Calculated properties

| Compound | Case | Method | Remark | Result |
|---|---|---|---|---|
| SiCl2F2 on the Si-terminated IrSi(011) surface (axes b < a < c) | - | RPBE//rev-vdW-DF2 | the same calculation in rev-vdW-DF2 missed its lab check | adsorption energy (negative if bound) 0.23 eV; formation energy (against HF(g), SiH4(g), HCl(g) and H2(g)) -3.46 eV |
| gas-phase ion-pair formation e⁻ + InH2(NMe3) → InH(NMe3)⁺ + H⁻ + e⁻ | - | B2GP-PLYP-D3(BJ)//ωB97X-D3(BJ) | not checked against measurements | thermochemical threshold energy at 0 K 7.68 eV |
| diamond (carbon) | H_i-Vac_C pair, in its lowest form at each charge | HSEsol | - | relaxation volume (charge 0) 2.3 Å³; slope of the formation energy with tensile biaxial strain in the (001) plane (charge 0, minimum over orientations) -167 meV/%; slope of the formation energy with tensile biaxial strain in the (001) plane (charge 0, maximum over orientations) -95 meV/%; slope of the formation energy with tensile strain under uniaxial stress along [110] (charge 0, minimum over orientations) -96 meV/%; slope of the formation energy with tensile strain under uniaxial stress along [110] (charge 0, maximum over orientations) -14 meV/% |
| InGaZnO4 (amorphous, low density, 5.53 g/cm³) | O atom (neighbours Ga at 1.86 Å (which has 4 O), Zn at 1.94 Å (4 O), In at 2.32 Å (6 O), In at 2.40 Å (6 O)), defect-free, quenched sample 4, 1 eV broadening, energy scale calibrated to ZnO's measured peak | LAK with a full core hole on r2SCAN geometries | such values missed their lab check; a learned potential made the glass | onset of the O K-edge absorption (where the cross-section reaches 0.25 Mb) 532.08 eV; centroid of the O K-edge absorption (over 528 to 548 eV) 538.58 eV; peak energy of the O K-edge absorption (1st of 3 peaks) 533.9 eV; peak energy of the O K-edge absorption (2nd of 3 peaks) 536.7 eV; peak energy of the O K-edge absorption (3rd of 3 peaks) 543.9 eV |